Simulation summary

antiparallel bilayer of Bi2Te3 in AbCaB BaCbA stacking, stacking order: bottom → top, anions: uppercase
functional: r2SCAN+rVV10
remark: not checked against measurements
energy relative to AbCaB CbAcB stacking: 132.11 meV per unit cell
interlayer spacing between the facing atomic planes: 4.031 Å